Simulation summary

Crystal, System, Theory, Remark, "Lowest-energy removal cost among the sites examined, any ligands taken off the surface [eV]"
"initially bare Al(100), after adsorbing 0.8 O per nm²", "removal of one surface atom as AlO(g), 1.27 nm² cell", rev-vdW-DF2//r²SCAN+rVV10, "not checked against measurements; a rebuilt layer, which a real surface needn't reach; an upper bound", 5.41
"Si(100) slab with F surface coverage of 8.5 atoms per square nanometre, built from the bare p(2×2) surface with buckled dimers", "removal of one surface atom as SiF2(g), 1.18 nm² cell", HSE06//r²SCAN+rVV10, "not checked against measurements; a rebuilt layer, which a real surface needn't reach; an upper bound", 2.91
"Si0.5Ge0.5(100), with OH on each dimer's Si and H on its Ge, on alternate sides of the row, after replacing 2.4 OH per nm² by Cl", "removal of one surface atom as SiCl(g), 1.23 nm² cell", rev-vdW-DF2//r²SCAN+rVV10, not checked against measurements; an upper bound; one random arrangement of the alloy, 5.13
initially clean Cu(111) after adsorption of 6.1 N atoms per nm², "removal of one surface atom as Cu(g), 0.66 nm² cell", RPBE//r²SCAN+rVV10, "not checked against measurements; a rebuilt layer, which a real surface needn't reach; an upper bound", 2.33
"TiO2(110) (rutile, initially clean) + 7.8 HBr(ads) per nm²", "removal of one surface atom as TiBr4(g), 1.15 nm² cell", RPBE//r²SCAN+rVV10, not checked against measurements; an upper bound; sensitive to the slab's thickness, -0.32
"Cl-covered cubic TaN(100) at a coverage of 7.8 Cl atoms/nm², starting from the clean surface", "removal of one surface atom as TaCl5(g), 0.77 nm² cell", r²SCAN+rVV10, not checked against measurements; an upper bound; r2SCAN+rVV10's magnetism here may be an artefact; the starting surface has a lower form, 5.38
"AlN(10-10), with one F on each top Al and one H on each top N, after replacing 1.1 N per nm² by 3 F each", "removal of one surface atom as AlF3(g), 0.93 nm² cell", rev-vdW-DF2//r²SCAN+rVV10, "not checked against measurements; a rebuilt layer, which a real surface needn't reach; an upper bound", 1.60
"Cl adsorbed on clean GaAs(110), coverage 3.0 nm⁻²", "removal of one surface atom as GaCl3(g), 1.35 nm² cell", rev-vdW-DF2//r²SCAN+rVV10, "not checked against measurements; a rebuilt layer, which a real surface needn't reach; an upper bound", 3.72
rearranged OH-terminated amorphous InGaZnO4 with 6.9 OH/nm² replaced by Br, "removal of one surface atom as InBr3(g), 1.16 nm² cell", r²SCAN+rVV10, "not checked against measurements; a rebuilt layer, which a real surface needn't reach; an upper bound; one patch of a glass that a learned potential made", 4.15
reconstructed clean β-Ga2O3(010) surface after adsorption of 10.2 HF molecules per nm², "removal of one surface atom as H2O(g), 1.37 nm² cell", r²SCAN+rVV10, "not checked against measurements; a rebuilt layer, which a real surface needn't reach; an upper bound", 1.58
"hydroxylated monoclinic ZrO2(-111) with 4.5×10¹⁴ bridging OH/cm², after adsorbing 4.5×10¹⁴ HF/cm²", "removal of one surface atom as ZrF4(g), 1.33 nm² cell", RPBE//r²SCAN+rVV10, "not checked against measurements; a rebuilt layer, which a real surface needn't reach; an upper bound", 3.35